Calculated properties

Formula	Symmetry	System	Functional	Remark	Result
Mo₃Al	Pm3̄n, #223	Ca_Mo	RPBE on r²SCAN geometries	not checked against measurements	dissolution energy of Ca with elemental bulk Ca and Mo as reference states 3.38 eV
hcp Ru (112̄4)[11̄00] symmetrical tilt grain boundary containing Ni	-	1.55 solute atoms per nm²	DFT (r2SCAN)	this method missed its lab check	ΔE_seg of the lowest-energy segregation site vs. the most stable bulk Ru site (negative = favourable) -0.37 eV
hydroxylated α-Al2O3(0001), with 15.3 bridging OH per nm²	-	surface O atom (bonded to 2 Al, and to Al of the adsorbate; level with the adsorbate-free surface's top heavy atom) beside the adsorbed product of the step O-AlMe(OiPr)* + H2O → O-Al(OH)(OiPr)* + CH4 (earlier: AlMe2(OiPr) monomer binds at O-H and loses Me as CH4), coverage 0.73 per nm²	PBEsol ΔSCF on r²SCAN+rVV10 geometries	its lab check passed, but had no case like this; the product may have lower forms	BE(O 1s) relative to E_vac of the surface prior to adsorption (single-line experimental calibration) 533.96 eV; O 1s CLS relative to the substrate component -0.38 eV
c-In₂O₃	-	Re_In, on the In site with 6 O neighbours at a mean 2.19 Å, net spin 1 μB at charge +3 and 2 μB at charge +2	DD-r²SCAN	such values missed their lab check	Franck–Condon relaxation energy in charge state +3 after a vertical transition from charge state +2 1.04 eV; mean number of phonons emitted (Huang–Rhys factor) on relaxing in charge state +3 from the charge +2 geometry 24; ħω_eff, charge state q = +3, along the +3/+2 configuration coordinate 40 meV; Franck–Condon relaxation energy in charge state +2 after a vertical transition from charge state +3 1.10 eV; mean number of phonons emitted (Huang–Rhys factor) on relaxing in charge state +2 from the charge +3 geometry 26; ħω_eff, charge state q = +2, along the +3/+2 configuration coordinate 38 meV
GaN(10-10), with one NH2 on each top Ga and one H on each top N	-	recoil ejection of Ga(NH2) from the surface, kick along the outward normal to the group Ga(NH2) as a whole, which has 3 Ga-N bonds to the surface and whose Ga lies 2.47 Å below the highest atom, 0.99 nm² cell at 0 K, one trajectory after a recoil of 12.65 eV	r²SCAN molecular dynamics	may be off, as the trajectory didn't conserve energy well	Ga(NH₂) center-of-mass kinetic energy along the surface normal at 10.3 fs 11.17 eV; Ga(NH₂) center-of-mass kinetic energy along the surface normal at 20.8 fs 8.55 eV; Ga(NH₂) center-of-mass kinetic energy along the surface normal at 32.8 fs 5.91 eV; Ga(NH₂) center-of-mass kinetic energy along the surface normal at 47.8 fs 3.73 eV; Ga(NH₂) center-of-mass kinetic energy along the surface normal at 68.8 fs 2.09 eV; Ga(NH₂) center-of-mass kinetic energy along the surface normal at 97.3 fs 0.80 eV
RhAl	Pm3̄m, #221	vacancy-mediated yttrium diffusion, on Al's site, paired with a vacancy of Al	DFT (r2SCAN)	not checked against measurements; an upper bound; activation energies built on it missed their lab check	E_m (3D) 2.03 eV; E_saddle,max (solute hops) − E_min (solute–vacancy pair) 1.48 eV
interstitial Ge near the interface of HfO2/SiO2 on Si0.75Ge0.25(001) strained to Si	-	7.0 Å into the Si0.75Ge0.25 from interface 4, the lower (001) face of Si0.75Ge0.25 against SiO2, bonded to 2 Ge + 4 Si at charge +2, bonded to 3 Si at charge -2	TASK	one site in one model; shallow levels aren't counted	stable charge state at the VBM of Si₀.₇₅Ge₀.₂₅ 2 e; thermodynamically stable charge state at E_F = E_CBM in Si₀.₇₅Ge₀.₂₅ 0.00 e
(101)-oriented α-cristobalite SiO₂ with a single-silanol surface concentration of 4.9 × 10¹⁴ cm⁻²	-	C atom (in C7H14HfN3; bonded to H, 2 C and Hf; one of 5 alike) of the adsorbed product of the step O-Hf(C5H5)(NMe2)2* + N2H4 → O-Hf(C5H5)(NMe2)(NHNH2)* + HNMe2 (earlier: HfCp(NMe2)3 binds at O-H and loses NMe2 as HNMe2), coverage 0.61 per nm²	PBEsol ΔSCF on r²SCAN+rVV10 geometries	its lab check passed, but had no case like this; the product may have lower forms	BE(C 1s) relative to E_vac of the surface prior to adsorption (single-line experimental calibration) 290.54 eV